[vdW-DF2] ReMoO₆ (space group P4mm, no. 99): volume per atom = 14.4 Å^3/atom